First-principles data

| formula | space group | theory | ε_1 at 633 nm | imaginary dielectric function ε_2(633 nm) |
|---|---|---|---|---|
| ScPd₁₄Te | P4/mmm | r²SCAN | -8.6 | 20 |